Computed values

1. first transition state in the aqueous oxidation of the Si-H bond of Si(OSiH3)3-H (a cluster model of silicon's native oxide) by H2SO5, 3 further explicit waters, etchant at 1 mol/L, its parts already together, multistep oxidation; at this point: Si-O forms and 2 H transfers: ωB97M-V/SMD//B3LYP-D4 (remark: a structure keeps a stray imaginary mode) Wiberg bond index (WBI) for the Si-H bond to the departing group 0.85, IAO net charge q(Si) of the central atom 1.64 e, net atomic charge of the leaving H from IAO population analysis -0.18 e, WBI(Si–O, forming) 0.22
2. intermediate in the aqueous cleavage of the Si-H bond of SiH-H on an edge of a ten-atom cage cut from silicon and capped with H, as on a (100) face (a cluster model of silicon) by water (helped by NH3), 3 further explicit waters, etchant at 1 mol/L, associative path; at this point: adduct: ωB97M-V/SMD//B3LYP-D4 Wiberg bond index (WBI) for the Si-H bond to the departing group 0.90, IAO net charge q(Si) of the central atom 0.61 e, net atomic charge of the leaving H from IAO population analysis -0.16 e, WBI(Si–O, new bond) 0.43
3. second transition state in the aqueous cleavage of the Si-H bond of SiH2(NH2)-H (a cluster model of hydrogen-rich nitride or polysilazane) by OH⁻, 3 further explicit waters, etchant at 1 mol/L, associative path; at this point: H transfer: ωB97M-V/SMD//B3LYP-D4 Wiberg bond index (WBI) for the Si-H bond to the departing group 0.85, IAO net charge q(Si) of the central atom 1.01 e, net atomic charge of the leaving H from IAO population analysis -0.25 e
4. second transition state in the aqueous oxidation of the Si-H bond of Si(SiH3)2F-H (a cluster model of silicon) by peracetic acid with HF, 3 further explicit waters, etchant at 1 mol/L, its parts already together, multistep oxidation; at this point: H-O forms, Si-H breaks, O-O breaks and 2 H transfers: ωB97M-V/SMD//B3LYP-D4 Wiberg bond index (WBI) for the Si-H bond to the departing group 0.59, IAO net charge q(Si) of the central atom 0.84 e, net atomic charge of the leaving H from IAO population analysis -0.17 e
5. the first intermediate in the aqueous oxidation of the Si-H bond of SiF3-H by peracetic acid with HF, 3 further explicit waters, etchant at 1 mol/L, its parts already together, multistep oxidation; at this point: adduct: ωB97M-V/SMD//B3LYP-D4 Wiberg bond index (WBI) for the Si-H bond to the departing group 0.83, IAO net charge q(Si) of the central atom 1.76 e, net atomic charge of the leaving H from IAO population analysis -0.24 e, WBI(Si–O, new bond) 0.59
6. fourth intermediate in the aqueous oxidation of the Si-H bond of SiF3-H by H2O2 with F⁻, 3 further explicit waters, etchant at 1 mol/L, its parts already together, multistep oxidation; at this point: adduct: ωB97M-V/SMD//B3LYP-D4 Wiberg bond index (WBI) for the Si-H bond to the departing group 0.76, IAO net charge q(Si) of the central atom 1.72 e, net atomic charge of the leaving H from IAO population analysis -0.31 e, WBI(Si–O, new bond) 0.49
7. third transition state in the aqueous cleavage of the Si-H bond of SiH(NH2)2-H (a cluster model of hydrogen-rich nitride or polysilazane) by F⁻, 3 further explicit waters, etchant at 1 mol/L, associative path; at this point: Si-H breaks: ωB97M-V/SMD//B3LYP-D4 Wiberg bond index (WBI) for the Si-H bond to the departing group 0.27, IAO net charge q(Si) of the central atom 1.50 e, net atomic charge of the leaving H from IAO population analysis -0.54 e
8. second transition state in the aqueous cleavage of the Si-H bond of Si-H on the dimer of a nine-atom cage cut from Si(100) and capped with H (a cluster model of silicon) by F⁻ with NH4⁺, 3 further explicit waters, etchant at 1 mol/L, its parts already together, associative path; at this point: Si-H breaks and H transfer: ωB97M-V/SMD//B3LYP-D4 Wiberg bond index (WBI) for the Si-H bond to the departing group 0.07, IAO net charge q(Si) of the central atom 0.60 e, net atomic charge of the leaving H from IAO population analysis -0.38 e